{"compound": "In3Si23", "space_group": "Pm-3n", "method": "r2SCAN", "volume [Å³/atom]": 20.3}